ordered Ge0.5625Si0.4375 (space group P3m1) / SevenNet-l3i5 (machine-learned potential) / cell volume per atom: 22.2 Å³/atom
Au5BiCu4 (space group P3m1) / HSE06 / cell volume per atom: 17.6 Å³/atom
AgIn2NiPd2 (space group P3m1), (11-20) in-plane biaxial strain of -2% / HSE06 / cell volume per atom: 15.9 Å³/atom
LaCe2In2 (space group Imm2), +1.6% uniaxial strain along [100] / PBEsol / cell volume per atom: 28.6 Å³/atom